DFT results

PBEsol + non-self-consistent spin-orbit coupling on rescaled r2SCAN geometries predicts that a free-standing 1.03 nm thick (100) film of OsSi (Pm-3m) (7 atomic layers, both faces Si-terminated, 300 K, current along [011]) (remark: not checked against measurements; functionals differ widely on its moments) has a ballistic conductance per width (Fermi level shifted by -0.2 eV) of 9.47 G₀/nm, a ballistic conductance per width (Fermi level shifted by -0.1 eV) of 9.59 G₀/nm, a ballistic conductance per width (Fermi level shifted by +0.1 eV) of 10.8 G₀/nm and a ballistic conductance per width (Fermi level shifted by +0.2 eV) of 9.96 G₀/nm.
PBEsol + non-self-consistent spin-orbit coupling on rescaled r2SCAN geometries predicts that a suspended (0001)-oriented film, 1.11 nm in thickness, of hexagonal MoP (P-6m2) (7 atomic layers, Mo-terminated on both sides, ordered Cl adlayer of 5.5 atoms/nm² on the top surface, T = 300 K, transport along [1-100]) (remark: not checked against measurements; the adsorbed atoms are so close that they probably repel and overlap) has a ballistic conductance per width of 9.70 G₀/nm, a ballistic conductance per cross-sectional area of 0.680 ×10¹⁵ S/m², a ratio to the bulk's ballistic conductance per area of 1.10, a ratio to the bulk's conductivity (at the same constant relaxation time) of 0.498 and a ratio to the clean film's ballistic conductance (along the same crystal direction) of 0.992.
r2SCAN gives a suspended (10-10)-oriented film, 1.17 nm in thickness, of trigonal Pd2Al3 (P-3m1) (10 atomic planes, both outermost planes Al, [0001] transport at 300 K) (remark: not checked against measurements) a ballistic conductance per width of 4.98 G₀/nm, a ballistic conductance per cross-sectional area of 0.330 ×10¹⁵ S/m², a ratio to the bulk's ballistic conductance per area of 0.759 and a ratio to the bulk's conductivity (at the same constant relaxation time) of 0.610.
r2SCAN predicts that a free-standing 0.74 nm thick (100) film of Ni2Si (Pnma) (18 atomic layers, both faces Ni-terminated and cut 0.63 Å above the next Ni layer, 300 K, current along [001]) (remark: not checked against measurements) has a ballistic conductance per width (Fermi level shifted by -0.2 eV) of 4.83 G₀/nm, a ballistic conductance per width (Fermi level shifted by -0.1 eV) of 5.13 G₀/nm, a ballistic conductance per width (Fermi level shifted by +0.1 eV) of 4.90 G₀/nm and a ballistic conductance per width (Fermi level shifted by +0.2 eV) of 4.89 G₀/nm.
PBEsol + non-self-consistent spin-orbit coupling on rescaled r2SCAN geometries predicts that a suspended (01-12)-oriented film, 1.06 nm in thickness, of trigonal Pt2Al3 (P-3m1) (15-layer slab at 300 K, current in the [01-1-1] direction) (remark: not checked against measurements) has a ballistic conductance per width of 2.95 G₀/nm, a ballistic conductance per cross-sectional area of 0.216 ×10¹⁵ S/m², a ratio to the bulk's ballistic conductance per area of 0.507 and a ratio to the bulk's conductivity (at the same constant relaxation time) of 0.206.
PBEsol + non-self-consistent spin-orbit coupling on rescaled r2SCAN geometries gives a suspended (001)-oriented film, 1.94 nm in thickness, of tetragonal Al3Zr (I4/mmm) (D0₂₃, 13 layers, double-sided Al termination with the cleavage plane 2.14 Å above the next Al/Zr layer, 300 K, conduction along [110]) (remark: not checked against measurements) a ballistic conductance per width of 12.8 G₀/nm, a ballistic conductance per cross-sectional area of 0.513 ×10¹⁵ S/m², a ratio to the bulk's ballistic conductance per area of 1.18 and a ratio to the bulk's conductivity (at the same constant relaxation time) of 1.01.
PBEsol + non-self-consistent spin-orbit coupling on rescaled r2SCAN geometries predicts that a suspended (110)-oriented film, 1.31 nm in thickness, of tetragonal Ru2Al3 (I4/mmm) (6-layer slab at 300 K, current in the [1-1-1] direction) (remark: not checked against measurements) has a ballistic conductance per width (Fermi level shifted by -0.2 eV) of 5.52 G₀/nm, a ballistic conductance per width (Fermi level shifted by -0.1 eV) of 5.43 G₀/nm, a ballistic conductance per width (Fermi level shifted by +0.1 eV) of 6.09 G₀/nm and a ballistic conductance per width (Fermi level shifted by +0.2 eV) of 5.17 G₀/nm.
RPBE on rescaled r2SCAN geometries predicts that a suspended (0001)-oriented film, 0.22 nm in thickness, of hexagonal TaSi2 (P6222) (1 monolayer, 300 K, transport along [10-10]) (remark: not checked against measurements; the relaxation wasn't fully converged) has a ballistic conductance per width (Fermi level shifted by -0.2 eV) of 5.67 G₀/nm, a ballistic conductance per width (Fermi level shifted by -0.1 eV) of 5.98 G₀/nm, a ballistic conductance per width (Fermi level shifted by +0.1 eV) of 5.10 G₀/nm and a ballistic conductance per width (Fermi level shifted by +0.2 eV) of 4.36 G₀/nm.
RPBE on rescaled r2SCAN geometries predicts that a suspended (110)-oriented film, 0.42 nm in thickness, of cubic OsAl (Pm-3m) (2-layer slab at 300 K, current in the [001] direction) (remark: not checked against measurements) has a ballistic conductance per width of 8.22 G₀/nm, a ballistic conductance per cross-sectional area of 1.49 ×10¹⁵ S/m², a ratio to the bulk's ballistic conductance per area of 1.21 and a ratio to the bulk's conductivity (at the same constant relaxation time) of 0.936.
r2SCAN predicts that a suspended (100)-oriented film, 0.8 nm in thickness, of tetragonal CuAl2 (I4/mcm) (ordered chlorine adsorption at 3.5 atoms/nm² on the upper face of a slab of 8 atomic planes, each side ending in Al initially 1.09 Å from the Al plane beneath, conduction along [001] at 300 K) (remark: not checked against measurements) has a ballistic conductance per width (Fermi level shifted by -0.2 eV) of 7.72 G₀/nm, a ballistic conductance per width (Fermi level shifted by -0.1 eV) of 7.34 G₀/nm, a ballistic conductance per width (Fermi level shifted by +0.1 eV) of 7.14 G₀/nm and a ballistic conductance per width (Fermi level shifted by +0.2 eV) of 6.75 G₀/nm.
RPBE on rescaled r2SCAN geometries gives a free-standing 1.19 nm thick (001) film of Mo2N (I41/amd) (18 atomic layers, 300 K, current along the more conductive in-plane <100> axis) (remark: not checked against measurements) a ballistic conductance per width of 10.3 G₀/nm, a ballistic conductance per cross-sectional area of 0.666 ×10¹⁵ S/m², a ratio to the bulk's ballistic conductance per area of 0.721 and a ratio to the bulk's conductivity (at the same constant relaxation time) of 0.759.
PBEsol + non-self-consistent spin-orbit coupling on rescaled r2SCAN geometries predicts that a free-standing 0.47 nm thick (110) film of TaN (Fm-3m) (3 atomic layers, 300 K, current along [1-10]) (remark: not checked against measurements; functionals differ widely on its moments) has a ballistic conductance per width (Fermi level shifted by -0.2 eV) of 7.34 G₀/nm, a ballistic conductance per width (Fermi level shifted by -0.1 eV) of 6.95 G₀/nm, a ballistic conductance per width (Fermi level shifted by +0.1 eV) of 6.31 G₀/nm and a ballistic conductance per width (Fermi level shifted by +0.2 eV) of 5.91 G₀/nm.
PBEsol + non-self-consistent spin-orbit coupling on rescaled r2SCAN geometries predicts that a suspended (001)-oriented film, 1.11 nm in thickness, of tetragonal Al3Hf (I4/mmm) (Al3Ti-type (D022), 5 atomic planes, Al-terminated top and bottom, 300 K, transport direction [010]) (remark: not checked against measurements) has a ballistic conductance per width (Fermi level shifted by -0.2 eV) of 6.23 G₀/nm, a ballistic conductance per width (Fermi level shifted by -0.1 eV) of 6.17 G₀/nm, a ballistic conductance per width (Fermi level shifted by +0.1 eV) of 6.61 G₀/nm and a ballistic conductance per width (Fermi level shifted by +0.2 eV) of 5.65 G₀/nm.
PBEsol on rescaled r2SCAN geometries predicts that a suspended (110)-oriented film, 1.14 nm in thickness, of cubic Cu (Fm-3m) (thickness: 9 atomic layers, top-side adsorbate: ordered O at 5.5 atoms/nm², temperature: 300 K, transport direction: [1-10]) (remark: not checked against measurements) has a ballistic conductance per width (Fermi level shifted by -0.2 eV) of 8.62 G₀/nm, a ballistic conductance per width (Fermi level shifted by -0.1 eV) of 8.88 G₀/nm, a ballistic conductance per width (Fermi level shifted by +0.1 eV) of 10.6 G₀/nm and a ballistic conductance per width (Fermi level shifted by +0.2 eV) of 10.1 G₀/nm.
PBEsol on rescaled r2SCAN geometries gives a suspended (100)-oriented film, 1.41 nm in thickness, of cubic Mo3Si (Pm-3n) (transport at 300 K along the in-plane <100> axis of higher resistivity, slab of 11 atomic layers ending in Mo/Si planes on both sides) (remark: not checked against measurements) a ballistic conductance per width of 13.1 G₀/nm, a ballistic conductance per cross-sectional area of 0.728 ×10¹⁵ S/m², a ratio to the bulk's ballistic conductance per area of 0.898 and a ratio to the bulk's conductivity (at the same constant relaxation time) of 0.546.
r2SCAN gives a free-standing 4.1 nm thick (001) film of TaAs (I41md) (28 atomic layers, unlike faces with the top one Ta-terminated, 300 K, current along the less conductive in-plane <100> axis) (remark: not checked against measurements; the relaxation wasn't fully converged; magnetic here, unlike the bulk, perhaps spuriously; its moments are unsure) a ballistic conductance per width (Fermi level shifted by -0.2 eV) of 12.9 G₀/nm, a ballistic conductance per width (Fermi level shifted by -0.1 eV) of 10.3 G₀/nm, a ballistic conductance per width (Fermi level shifted by +0.1 eV) of 6.22 G₀/nm and a ballistic conductance per width (Fermi level shifted by +0.2 eV) of 6.63 G₀/nm.
RPBE on rescaled r2SCAN geometries gives a suspended (111)-oriented film, 1.69 nm in thickness, of cubic HfN (Fm-3m) (13 atomic planes, both outermost planes Hf, [1-21] transport at 300 K) (remark: not checked against measurements; functionals differ widely on its moments; another spin state competes) a ballistic conductance per width of 14.0 G₀/nm, a ballistic conductance per cross-sectional area of 0.637 ×10¹⁵ S/m², a ratio to the bulk's ballistic conductance per area of 0.561, a ratio to the bulk's conductivity (at the same constant relaxation time) of 0.292 and a share of the ballistic conductance in the majority spin channel of 44 %.
PBEsol on rescaled r2SCAN geometries predicts that a suspended (100)-oriented film, 1.28 nm in thickness, of orthorhombic NiSi (Pnma) (20 atomic planes, both sides ending in Si 0.87 Å above the adjacent Ni plane as cut, ordered N overlayer adsorbed on the upper side at 5.4 atoms nm⁻², current in the [010] direction at 300 K) (remark: not checked against measurements; partly reconstructed from the ideal cut; functionals differ widely on its moments) has a ballistic conductance per width (Fermi level shifted by -0.2 eV) of 8.99 G₀/nm, a ballistic conductance per width (Fermi level shifted by -0.1 eV) of 9.23 G₀/nm, a ballistic conductance per width (Fermi level shifted by +0.1 eV) of 9.09 G₀/nm and a ballistic conductance per width (Fermi level shifted by +0.2 eV) of 8.87 G₀/nm.
PBEsol + non-self-consistent spin-orbit coupling on rescaled r2SCAN geometries predicts that a suspended (010)-oriented film, 3.89 nm in thickness, of orthorhombic HfSi2 (Cmcm) (26-atomic-layer slab, both surfaces Si-terminated, unrelaxed spacing of 2.10 Å to the subsurface Hf layer, T = 300 K, transport along [001]) (remark: not checked against measurements) has a ballistic conductance per width (Fermi level shifted by -0.2 eV) of 19.2 G₀/nm, a ballistic conductance per width (Fermi level shifted by -0.1 eV) of 18.7 G₀/nm, a ballistic conductance per width (Fermi level shifted by +0.1 eV) of 19.6 G₀/nm and a ballistic conductance per width (Fermi level shifted by +0.2 eV) of 21.1 G₀/nm.
PBEsol on rescaled r2SCAN geometries gives a suspended (100)-oriented film, 0.41 nm in thickness, of tetragonal Ta2Si (I4/mcm) (4 atomic planes, both outermost planes Si, [001] transport at 300 K) (remark: not checked against measurements) a ballistic conductance per width of 4.73 G₀/nm, a ballistic conductance per cross-sectional area of 0.896 ×10¹⁵ S/m², a ratio to the bulk's ballistic conductance per area of 1.79 and a ratio to the bulk's conductivity (at the same constant relaxation time) of 1.95.
RPBE on rescaled r2SCAN geometries predicts that a suspended (111)-oriented film, 1.18 nm in thickness, of cubic Mo (Im-3m) (thickness: 13 atomic layers, top-side adsorbate: ordered F at 5.8 atoms/nm², temperature: 300 K, transport direction: [10-1]) (remark: not checked against measurements) has a ballistic conductance per width (Fermi level shifted by -0.2 eV) of 6.63 G₀/nm, a ballistic conductance per width (Fermi level shifted by -0.1 eV) of 6.86 G₀/nm, a ballistic conductance per width (Fermi level shifted by +0.1 eV) of 6.21 G₀/nm and a ballistic conductance per width (Fermi level shifted by +0.2 eV) of 4.84 G₀/nm.
RPBE on rescaled r2SCAN geometries predicts that a suspended (110)-oriented film, 1.19 nm in thickness, of orthorhombic ZrSi2 (Cmcm) (20 atomic planes, both surfaces truncated at the Si plane 0.37 Å above the next Si plane, current in the [1-10] direction at 300 K) (remark: not checked against measurements) has a ballistic conductance per width of 3.49 G₀/nm, a ballistic conductance per cross-sectional area of 0.225 ×10¹⁵ S/m², a ratio to the bulk's ballistic conductance per area of 0.969 and a ratio to the bulk's conductivity (at the same constant relaxation time) of 0.644.
RPBE on rescaled r2SCAN geometries predicts that a suspended (100)-oriented film, 0.42 nm in thickness, of orthorhombic Cu3Al (Pmmn) (a shorter than b, 2 atomic layers, 300 K, current along [010]) (remark: not checked against measurements) has a ballistic conductance per width of 6.05 G₀/nm, a ballistic conductance per cross-sectional area of 1.09 ×10¹⁵ S/m², a ratio to the bulk's ballistic conductance per area of 1.15 and a ratio to the bulk's conductivity (at the same constant relaxation time) of 1.02.
r2SCAN gives a suspended (110)-oriented film, 0.7 nm in thickness, of cubic Nb (Im-3m) (thickness: 3 atomic layers, top-side adsorbate: ordered H at 6.4 atoms/nm², temperature: 300 K, transport direction: [001]) (remark: not checked against measurements) a ballistic conductance per width of 12.5 G₀/nm, a ballistic conductance per cross-sectional area of 1.37 ×10¹⁵ S/m², a ratio to the bulk's ballistic conductance per area of 0.719, a ratio to the bulk's conductivity (at the same constant relaxation time) of 0.674 and a ratio to the clean film's ballistic conductance (along the same crystal direction) of 0.809.
PBEsol on rescaled r2SCAN geometries predicts that a free-standing 1.19 nm thick (111) film of Au (Fm-3m) (5 atomic layers, with 6.8 H atoms/nm² adsorbed in an ordered layer on the top face, 300 K, current along [1-21]) (remark: not checked against measurements) has a ballistic conductance per width (Fermi level shifted by -0.2 eV) of 10.6 G₀/nm, a ballistic conductance per width (Fermi level shifted by -0.1 eV) of 10.7 G₀/nm, a ballistic conductance per width (Fermi level shifted by +0.1 eV) of 10.2 G₀/nm and a ballistic conductance per width (Fermi level shifted by +0.2 eV) of 10.9 G₀/nm.
RPBE on rescaled r2SCAN geometries gives a free-standing 0.73 nm thick (100) film of PtAl (P213) (6 atomic layers, both faces Al/Pt-terminated and cut 0.92 Å above the next Al/Pt layer, with 4.2 F atoms/nm² adsorbed in an ordered layer on the top face, 300 K, current along the less conductive in-plane <100> axis) (remark: not checked against measurements) a ballistic conductance per width of 3.52 G₀/nm, a ballistic conductance per cross-sectional area of 0.368 ×10¹⁵ S/m², a ratio to the bulk's ballistic conductance per area of 1.59, a ratio to the bulk's conductivity (at the same constant relaxation time) of 1.45 and a ratio to the clean film's ballistic conductance (along the same crystal direction) of 0.752.
r2SCAN gives a suspended (100)-oriented film, 0.5 nm in thickness, of cubic AuAl2 (Fm-3m) (3 atomic planes, both outermost planes Al, [011] transport at 300 K) (remark: not checked against measurements) a ballistic conductance per width (Fermi level shifted by -0.2 eV) of 5.51 G₀/nm, a ballistic conductance per width (Fermi level shifted by -0.1 eV) of 6.25 G₀/nm, a ballistic conductance per width (Fermi level shifted by +0.1 eV) of 7.38 G₀/nm and a ballistic conductance per width (Fermi level shifted by +0.2 eV) of 6.88 G₀/nm.
RPBE on rescaled r2SCAN geometries predicts that a suspended (10-10)-oriented film, 0.44 nm in thickness, of trigonal Ta2N (P-3m1) (5 atomic planes, both surfaces truncated at the Ta plane 0.89 Å above the next Ta plane, current in the [1-210] direction at 300 K) (remark: not checked against measurements) has a ballistic conductance per width of 6.89 G₀/nm, a ballistic conductance per cross-sectional area of 1.19 ×10¹⁵ S/m², a ratio to the bulk's ballistic conductance per area of 1.75 and a ratio to the bulk's conductivity (at the same constant relaxation time) of 1.19.
RPBE on rescaled r2SCAN geometries predicts that a suspended (110)-oriented film, 1.83 nm in thickness, of tetragonal TiAl (P4/mmm) (13-layer film with Al termination top and bottom, indexed on the four-atom cell, 300 K, I ∥ [001]) (remark: not checked against measurements; functionals differ widely on its moments) has a ballistic conductance per width (Fermi level shifted by -0.2 eV) of 14.3 G₀/nm, a ballistic conductance per width (Fermi level shifted by -0.1 eV) of 14.2 G₀/nm, a ballistic conductance per width (Fermi level shifted by +0.1 eV) of 14.6 G₀/nm and a ballistic conductance per width (Fermi level shifted by +0.2 eV) of 15.4 G₀/nm.
RPBE on rescaled r2SCAN geometries predicts that a free-standing 1.42 nm thick (001) film of Os2Al3 (I4/mmm) (10 atomic layers, both faces Al-terminated and cut 1.26 Å above the next Os layer, 300 K, current along [110]) (remark: not checked against measurements) has a ballistic conductance per width (Fermi level shifted by -0.2 eV) of 12.2 G₀/nm, a ballistic conductance per width (Fermi level shifted by -0.1 eV) of 10.2 G₀/nm, a ballistic conductance per width (Fermi level shifted by +0.1 eV) of 8.23 G₀/nm and a ballistic conductance per width (Fermi level shifted by +0.2 eV) of 7.63 G₀/nm.
PBEsol on rescaled r2SCAN geometries gives a suspended (100)-oriented film, 0.66 nm in thickness, of cubic CoSi (P213) (ordered adsorption of 5.2 Cl atoms per nm² on the upper surface of a film 12 atomic layers thick, both surfaces ending in Co/Si and cut 0.87 Å above the next Co/Si layer, current flow at 300 K along the in-plane <100> direction that conducts better) (remark: not checked against measurements; a lower magnetic state may have been missed; functionals differ widely on its moments) a ballistic conductance per width (Fermi level shifted by -0.2 eV) of 2.37 G₀/nm, a ballistic conductance per width (Fermi level shifted by -0.1 eV) of 1.97 G₀/nm, a ballistic conductance per width (Fermi level shifted by +0.1 eV) of 4.14 G₀/nm and a ballistic conductance per width (Fermi level shifted by +0.2 eV) of 3.26 G₀/nm.
PBEsol on rescaled r2SCAN geometries gives a suspended (0001)-oriented film, 0.71 nm in thickness, of hexagonal WC (P-6m2) (5 atomic layers, W-terminated on both sides, ordered N adlayer of 6.8 atoms/nm² on the top surface, T = 300 K, transport along [11-20]) (remark: not checked against measurements) a ballistic conductance per width of 6.14 G₀/nm, a ballistic conductance per cross-sectional area of 0.673 ×10¹⁵ S/m², a ratio to the bulk's ballistic conductance per area of 2.22, a ratio to the bulk's conductivity (at the same constant relaxation time) of 1.99 and a ratio to the clean film's ballistic conductance (along the same crystal direction) of 1.07.